Computed values

| compound | symmetry | method | mean net atomic charge of Tm from Bader analysis [e] | mean net atomic charge of Pt from Bader analysis [e] | mean net atomic charge of P from Bader analysis [e] |
|---|---|---|---|---|---|
| hexagonal TmPtP | P-6m2 | DFT (r2SCAN) | 1.82 | -1.15 | -0.67 |